Compound  Case  Method  Ta-L bond length in the reactant (L = leaving ligand, bound through O) [Å]  Total Wiberg-Mayer bond index to the leaving ligand  Relaxed stretching force constant of the bond being broken [N/m]  Bader charge of the leaving ligand in the reactant [e]  ΔE_elec for dissociation into unrelaxed fragments [kJ/mol]
gas-phase reaction TaO(OiPr)3 → TaO(OiPr)2 + OiPr  -  PBE0-D3(BJ)  1.889  0.95  407  -0.60  506
gas-phase reaction TaF5(thf) → TaF5 + THF  thf: tetrahydrofuran  PBE0-D3(BJ)  2.193  0.35  128  0.11  168